Computed values

According to r2SCAN-D4/SMD//B3LYP-D4 with no outer waters, the aqueous equilibrium [CeCl(H2O)7]³⁺ + Cl⁻ ⇌ [CeCl2(H2O)6]²⁺ + H2O (remark: the same calculation in ωB97M-V/SMD missed its lab check; the method's mean absolute error on like measurements is 8.8 log units) has a log stability constant (log₁₀ K) at 25 °C of 11.9.
According to DLPNO-CCSD(T)/CBS//B3LYP-D4 plus ωB97M-V/SMD solvation with no outer waters, the reaction of [Pb(H2O)6]²⁺ with NH2OH in water to give [Pb(NH2OH)(H2O)5]²⁺ and H2O (ligand, in any protonation state: hydroxylamine) (remark: the same calculation in ωB97M-V/SMD missed its lab check; the method's mean absolute error on like measurements is 9.5 log units) has a log stability constant (log₁₀ K) at 25 °C of 0.7.
At the PBE0-D3(BJ)/SMD//B3LYP-D4 with 12 explicit outer waters level, the formation of [Fe(CH2N4)(OH)(H2O)4]²⁺ from [Fe(H2O)6]³⁺ and CHN4⁻ in aqueous solution with release of H2O (ligand, in any protonation state: tetrazolate) (remark: the same calculation in ωB97M-V/SMD missed its lab check; the method's mean absolute error on like measurements is 2.2 log units) shows a log stability constant (log₁₀ K) at 25 °C of 2.3.
At the ωB97M-V/SMD//B3LYP-D4 with no outer waters level, the binding of Cl⁻ to [CrCl5(H2O)]²⁻ in water to give [CrCl6]³⁻ and H2O (remark: this method missed its lab check; the method's mean absolute error on like measurements is 8.1 log units) shows a log stability constant (log₁₀ K) at 25 °C of -4.3 and a standard Gibbs free energy of reaction at 25 °C of 24.3 kJ/mol.
According to LC-ωPBE-D3(BJ)/SMD//B3LYP-D4 with no outer waters, the aqueous-phase ligand exchange between [AuBr3(H2O)] and Br⁻ yielding [AuBr4]⁻ + H2O (remark: the same calculation in ωB97M-V/SMD missed its lab check; the method's mean absolute error on like measurements is 8.8 log units) has a log stability constant (log₁₀ K) at 25 °C of 15.8.
At the ωB97M-V/SMD//B3LYP-D4 with no outer waters level, [Cu(H2O)4]⁺(aq) + CH3O3S⁻(aq) ⇌ [Cu(CH3O3S)(H2O)3](aq) + H2O (ligand, in any protonation state: methanesulfonate) (remark: this method missed its lab check; the method's mean absolute error on like measurements is 8.1 log units) shows a log stability constant (log₁₀ K) at 25 °C of 0.1 and a standard Gibbs free energy of reaction at 25 °C of -0.7 kJ/mol.
According to LC-ωPBE-D3(BJ)/SMD//B3LYP-D4 with no outer waters, the reaction [Fe(C2H3O2)(H2O)5]²⁺ + C2H3O2⁻ ⇌ [Fe(C2H3O2)2(H2O)4]⁺ + H2O in aqueous solution (ligand, in any protonation state: acetate) (remark: the same calculation in ωB97M-V/SMD missed its lab check; the method's mean absolute error on like measurements is 8.8 log units) has a log stability constant (log₁₀ K) at 25 °C of 11.5.
According to PBE0-D3(BJ)/SMD//B3LYP-D4 with no outer waters, the aqueous equilibrium [Zn(H2O)6]²⁺ + C6H4N3⁻ ⇌ [Zn(C6H4N3)(H2O)5]⁺ + H2O (ligand, in any protonation state: benzotriazole) (remark: the same calculation in ωB97M-V/SMD missed its lab check; the method's mean absolute error on like measurements is 8.8 log units) has a log stability constant (log₁₀ K) at 25 °C of 7.7.
At the ωB97M-V/SMD//B3LYP-D4 with 12 explicit outer waters level, the solution equilibrium [Sc(H2O)7]^3+ + H2PO4^- <=> [Sc(H2PO4)(H2O)5]^2+ + 2 H2O with water as the solvent (ligand, in any protonation state: phosphate) (remark: this method missed its lab check; the method's mean absolute error on like measurements is 1.8 log units) shows a log stability constant (log₁₀ K) at 25 °C of 3.8 and a standard Gibbs free energy of reaction at 25 °C of -21.6 kJ/mol.
At the ωB97M-V/SMD//B3LYP-D4 with 12 explicit outer waters level, [Cu(H2O)6]²⁺ + C4H2O4²⁻ = [Cu(C4H2O4)(H2O)3] + 3 H2O (aqueous) (ligand, in any protonation state: maleate) (remark: this method missed its lab check; the method's mean absolute error on like measurements is 1.8 log units) shows a log stability constant (log₁₀ K) at 25 °C of 5.7 and a standard Gibbs free energy of reaction at 25 °C of -32.8 kJ/mol.
According to r2SCAN-D4/SMD//B3LYP-D4 with no outer waters, the aqueous equilibrium [Cu(CN)3]²⁻ + CN⁻ ⇌ [Cu(CN)4]³⁻ (ligand, in any protonation state: cyanide) (remark: the same calculation in ωB97M-V/SMD missed its lab check; the method's mean absolute error on like measurements is 8.8 log units) has a log stability constant (log₁₀ K) at 25 °C of 3.0.
At the ωB97M-V/SMD//B3LYP-D4 with 12 explicit outer waters plus a DLPNO-CCSD(T) correction found without them level, the complex formation equilibrium [In(H2O)6]³⁺ + C6H4O2²⁻ ⇄ [In(C6H4O2)(H2O)4]⁺ + 2 H2O in aqueous medium (ligand, in any protonation state: catecholate) (remark: the same calculation in ωB97M-V/SMD missed its lab check; the method's mean absolute error on like measurements is 2.3 log units) shows a log stability constant (log₁₀ K) at 25 °C of 22.3.
At the r2SCAN-D4/SMD//B3LYP-D4 with no outer waters level, the aqueous equilibrium [Cd(NH2OH)(H2O)5]²⁺ + NH2OH ⇌ [Cd(NH2OH)2(H2O)5]²⁺ (ligand, in any protonation state: hydroxylamine) (remark: the same calculation in ωB97M-V/SMD missed its lab check; the method's mean absolute error on like measurements is 8.8 log units) shows a log stability constant (log₁₀ K) at 25 °C of 1.5.
According to ωB97M-V/C-PCM//B3LYP-D4 with no outer waters, the aqueous ligand substitution [NiCl3(H2O)3]⁻ + Cl⁻ → [NiCl4(H2O)2]²⁻ + H2O (remark: the same calculation in ωB97M-V/SMD missed its lab check; a species may have a lower form) has a log stability constant (log₁₀ K) at 25 °C of -1.6.
According to ωB97M-V/SMD//B3LYP-D4 with 12 explicit outer waters, the formation of [In(C6H4N3)(H2O)5]²⁺ from [In(H2O)6]³⁺ and C6H4N3⁻ in aqueous solution with release of H2O (ligand, in any protonation state: benzotriazole) (remark: this method missed its lab check; the method's mean absolute error on like measurements is 1.8 log units) has a log stability constant (log₁₀ K) at 25 °C of 5.2 and a standard Gibbs free energy of reaction at 25 °C of -29.4 kJ/mol.
At the r2SCAN-D4/SMD//B3LYP-D4 with no outer waters level, the formation of the neutral aqueous complex [FeF2(H2O)4] from [FeF(H2O)5]⁺ and F⁻ with release of H2O (remark: the same calculation in ωB97M-V/SMD missed its lab check; the method's mean absolute error on like measurements is 8.8 log units) shows a log stability constant (log₁₀ K) at 25 °C of 14.0.
According to ωB97M-V/SMD//B3LYP-D4 with no outer waters, the reaction [Sr(H2O)9]²⁺ + NO3⁻ ⇌ [Sr(NO3)(H2O)8]⁺ + H2O in aqueous solution (ligand, in any protonation state: nitrate) (remark: this method missed its lab check; the method's mean absolute error on like measurements is 8.1 log units) has a log stability constant (log₁₀ K) at 25 °C of 0.0 and a standard Gibbs free energy of reaction at 25 °C of 0.0 kJ/mol.
According to ωB97M-V/SMD//B3LYP-D4 with no outer waters, the aqueous-phase ligand exchange between [SbCl5(H2O)] and Cl⁻ yielding [SbCl6]⁻ + H2O (remark: this method missed its lab check; the method's mean absolute error on like measurements is 8.1 log units) has a log stability constant (log₁₀ K) at 25 °C of 14.4 and a standard Gibbs free energy of reaction at 25 °C of -82.3 kJ/mol.
According to ωB97M-V/SMD//B3LYP-D4 with no outer waters, the reaction of [Zn(C3H4N2)(H2O)5]²⁺ with C3H4N2 in water to give [Zn(C3H4N2)2(H2O)4]²⁺ and H2O (ligand, in any protonation state: imidazole) (remark: this method missed its lab check; the method's mean absolute error on like measurements is 8.1 log units) has a log stability constant (log₁₀ K) at 25 °C of 3.0 and a standard Gibbs free energy of reaction at 25 °C of -17.0 kJ/mol.
According to ωB97M-V/C-PCM//B3LYP-D4 with no outer waters, the aqueous equilibrium [Ru(H2O)6]³⁺ + C6H5N3 ⇌ [Ru(C6H5N3)(H2O)5]³⁺ + H2O (ligand, in any protonation state: benzotriazole) (remark: the same calculation in ωB97M-V/SMD missed its lab check) has a log stability constant (log₁₀ K) at 25 °C of 9.9.
At the ωB97M-V/SMD//B3LYP-D4 with 12 explicit outer waters plus a DLPNO-CCSD(T) correction found without them level, the reaction [Zn(H2O)6]²⁺ + H2NSO3⁻ ⇌ [Zn(H2NSO3)(H2O)5]⁺ + H2O in aqueous solution (ligand, in any protonation state: sulfamate) (remark: the same calculation in ωB97M-V/SMD missed its lab check; the method's mean absolute error on like measurements is 2.3 log units; a structure keeps a stray imaginary mode) shows a log stability constant (log₁₀ K) at 25 °C of 1.9.
At the ωB97M-V/C-PCM//B3LYP-D4 with no outer waters level, the reaction [Mn(H2O)6]²⁺ + C6H4N3⁻ ⇌ [Mn(C6H4N3)(H2O)5]⁺ + H2O in aqueous solution (ligand, in any protonation state: benzotriazole) (remark: the same calculation in ωB97M-V/SMD missed its lab check; a structure keeps a stray imaginary mode) shows a log stability constant (log₁₀ K) at 25 °C of 8.0.
At the ωB97M-V/SMD//B3LYP-D4 with 12 explicit outer waters level, aqueous complex formation ([Co(H2O)6]^2+ + C4H4O4^2- = [Co(C4H4O4)(H2O)5] + H2O) (ligand, in any protonation state: succinate) (remark: this method missed its lab check; the method's mean absolute error on like measurements is 1.8 log units) shows a log stability constant (log₁₀ K) at 25 °C of 6.5 and a standard Gibbs free energy of reaction at 25 °C of -37.0 kJ/mol.
According to LC-ωPBE-D3(BJ)/SMD//B3LYP-D4 with no outer waters, the solution equilibrium [Al(H2O)6]^3+ + C6H8N3O2^- <=> [Al(C6H8N3O2)(H2O)3]^2+ + 3 H2O with water as the solvent (ligand, in any protonation state: L-histidinate) (remark: the same calculation in ωB97M-V/SMD missed its lab check; the method's mean absolute error on like measurements is 8.8 log units) has a log stability constant (log₁₀ K) at 25 °C of 29.7.
At the PBE0-D3(BJ)/SMD//B3LYP-D4 with no outer waters level, the ligand-exchange reaction [Cu(H2O)4]⁺ + NH3 → [Cu(NH3)(H2O)2]⁺ + 2 H2O in aqueous solution (remark: the same calculation in ωB97M-V/SMD missed its lab check; the method's mean absolute error on like measurements is 8.8 log units) shows a log stability constant (log₁₀ K) at 25 °C of 10.1.
At the ωB97M-V/SMD//B3LYP-D4 with 12 explicit outer waters level, the aqueous equilibrium [Pt(H2O)4]²⁺ + C2H7NO ⇌ [Pt(C2H7NO)(H2O)2]²⁺ + 2 H2O (ligand, in any protonation state: ethanolamine) (remark: this method missed its lab check; the method's mean absolute error on like measurements is 1.8 log units) shows a log stability constant (log₁₀ K) at 25 °C of 13.5 and a standard Gibbs free energy of reaction at 25 °C of -77.3 kJ/mol.
At the PBE0-D3(BJ)/SMD//B3LYP-D4 with no outer waters level, aqueous complex formation ([Ni(H2O)6]^2+ + C4H4O6^2- = [Ni(C4H4O6)(H2O)5] + H2O) (ligand, in any protonation state: L-tartrate) (remark: the same calculation in ωB97M-V/SMD missed its lab check; the method's mean absolute error on like measurements is 8.8 log units) shows a log stability constant (log₁₀ K) at 25 °C of 10.5.
At the r2SCAN-D4/SMD//B3LYP-D4 with 12 explicit outer waters level, the reaction [Pt(H2O)4]²⁺ + NO3⁻ ⇌ [Pt(NO3)(H2O)3]⁺ + H2O in aqueous solution (ligand, in any protonation state: nitrate) (remark: the same calculation in ωB97M-V/SMD missed its lab check; the method's mean absolute error on like measurements is 1.9 log units) shows a log stability constant (log₁₀ K) at 25 °C of 1.6.
At the DLPNO-CCSD(T)/CBS//B3LYP-D4 plus ωB97M-V/SMD solvation with no outer waters level, the reaction [Pt(H2O)4]²⁺ + C2H2N3⁻ ⇌ [Pt(C2H3N3)(OH)(H2O)2]⁺ + H2O in aqueous solution (ligand, in any protonation state: 1,2,4-triazole) (remark: the same calculation in ωB97M-V/SMD missed its lab check; the method's mean absolute error on like measurements is 9.5 log units) shows a log stability constant (log₁₀ K) at 25 °C of 28.8.
According to r2SCAN-D4/SMD//B3LYP-D4 with no outer waters, the binding of CO3²⁻ to [Cu(H2O)4]⁺ in water to give [Cu(CO3)(H2O)2]⁻ and 2 H2O (ligand, in any protonation state: carbonate) (remark: the same calculation in ωB97M-V/SMD missed its lab check; the method's mean absolute error on like measurements is 8.8 log units) has a log stability constant (log₁₀ K) at 25 °C of 15.4.
According to r2SCAN-D4/SMD//B3LYP-D4 with 12 explicit outer waters, the aqueous equilibrium [VF2(H2O)4]⁺ + F⁻ ⇌ [VF3(H2O)3] + H2O (remark: the same calculation in ωB97M-V/SMD missed its lab check; the method's mean absolute error on like measurements is 1.9 log units) has a log stability constant (log₁₀ K) at 25 °C of 0.1.
According to ωB97M-V/C-PCM//B3LYP-D4 with no outer waters, the binding of C6H5O7³⁻ to [Co(H2O)6]²⁺ in water to give [Co(C6H5O7)(H2O)3]⁻ and 3 H2O (ligand, in any protonation state: citrate) (remark: the same calculation in ωB97M-V/SMD missed its lab check) has a log stability constant (log₁₀ K) at 25 °C of 29.8.